First-principles data

trigonal MgCa$_2$Te$_3$ (P-3m1)
functional: r2SCAN meta-GGA
elastic stiffness constant C$_{13}$: 27.35 GPa
elastic stiffness constant C$_{33}$: 76.46 GPa
elastic stiffness constant C$_{44}$: 29.64 GPa
ν$_H$: 0.246
polycrystalline longitudinal sound velocity: 4.204 km s⁻¹
transverse elastic wave velocity in the polycrystal: 2.438 km s⁻¹

tetragonal InAuAg$_2$ (P4/mmm)
functional: HISS
elastic stiffness constant C$_{13}$: 83.39 GPa
elastic stiffness constant C$_{33}$: 114.9 GPa
elastic stiffness constant C$_{44}$: 35.88 GPa
ν$_H$: 0.413

rhombohedral Co$_3$PtSr$_2$ (R-3m)
functional: GGA-PBEsol
elastic stiffness constant C$_{13}$: 65.95 GPa
elastic stiffness constant C$_{33}$: 137.6 GPa
elastic stiffness constant C$_{44}$: 34.98 GPa
highest spin magnetic moment among all atomic sites: 1.461 μB
ν$_H$: 0.336
polycrystalline longitudinal sound velocity: 3.997 km s⁻¹

KLiPdCl6 (P312)
functional: GGA-PBEsol
elastic stiffness constant C$_{13}$: 10.29 GPa
elastic stiffness constant C$_{33}$: 18.92 GPa
elastic stiffness constant C$_{44}$: 6.93 GPa
ν$_H$: 0.307
polycrystalline longitudinal sound velocity: 3.065 km s⁻¹
transverse elastic wave velocity in the polycrystal: 1.616 km s⁻¹

rhombohedral InHf$_2$N (R-3m)
functional: HSE06 hybrid DFT
elastic stiffness constant C$_{13}$: 96.82 GPa
elastic stiffness constant C$_{33}$: 254.1 GPa
elastic stiffness constant C$_{44}$: 76.52 GPa
ν$_H$: 0.253
polycrystalline longitudinal sound velocity: 4.761 km s⁻¹
transverse elastic wave velocity in the polycrystal: 2.736 km s⁻¹

rhombohedral Ba$_2$CsO$_6$At (R-3)
functional: GGA-PBEsol
elastic stiffness constant C$_{13}$: 18.63 GPa
elastic stiffness constant C$_{33}$: 68.94 GPa
elastic stiffness constant C$_{44}$: 15.35 GPa
ν$_H$: 0.332
polycrystalline longitudinal sound velocity: 3.289 km s⁻¹
transverse elastic wave velocity in the polycrystal: 1.651 km s⁻¹

trigonal BeCdSSe (P3m1)
functional: GGA-PBEsol
elastic stiffness constant C$_{13}$: 43.27 GPa
elastic stiffness constant C$_{33}$: 154.9 GPa
elastic stiffness constant C$_{44}$: 21.04 GPa
ν$_H$: 0.323
polycrystalline longitudinal sound velocity: 4.649 km s⁻¹
transverse elastic wave velocity in the polycrystal: 2.378 km s⁻¹

hexagonal ScLaO$_3$ (P-6m2)
functional: GGA-PBEsol
elastic stiffness constant C$_{13}$: 51.23 GPa
elastic stiffness constant C$_{33}$: 343.2 GPa
elastic stiffness constant C$_{44}$: 23.23 GPa
ν$_H$: 0.356
polycrystalline longitudinal sound velocity: 6.269 km s⁻¹
transverse elastic wave velocity in the polycrystal: 2.965 km s⁻¹

tetragonal Ni$_5$Cr (P4/mmm)
functional: GGA-PBEsol
elastic stiffness constant C$_{13}$: 194.1 GPa
elastic stiffness constant C$_{33}$: 337.7 GPa
elastic stiffness constant C$_{44}$: 154.6 GPa
highest spin magnetic moment among all atomic sites: 0.626 μB
ν$_H$: 0.303
polycrystalline longitudinal sound velocity: 6.495 km s⁻¹

rhombohedral IrLa$_2$Te (R-3m)
functional: GGA-PBEsol
elastic stiffness constant C$_{13}$: 54.14 GPa
elastic stiffness constant C$_{33}$: 106.6 GPa
elastic stiffness constant C$_{44}$: 37.09 GPa
ν$_H$: 0.310
polycrystalline longitudinal sound velocity: 3.618 km s⁻¹
transverse elastic wave velocity in the polycrystal: 1.897 km s⁻¹

tetragonal Ni$_2$PtTi (P4/mmm)
functional: SOGGA
elastic stiffness constant C$_{13}$: 176.0 GPa
elastic stiffness constant C$_{33}$: 353.1 GPa
elastic stiffness constant C$_{44}$: 158.3 GPa
direction-averaged Drude plasma frequency: 2.619 eV
basal-plane Drude plasma energy ħω_p: 2.732 eV
c-axis unscreened plasma energy: 2.380 eV

rhombohedral InZr$_2$N (R-3m)
functional: GGA-PBEsol
elastic stiffness constant C$_{13}$: 93.95 GPa
elastic stiffness constant C$_{33}$: 239.9 GPa
elastic stiffness constant C$_{44}$: 74.29 GPa
ν$_H$: 0.267
polycrystalline longitudinal sound velocity: 5.705 km s⁻¹
transverse elastic wave velocity in the polycrystal: 3.214 km s⁻¹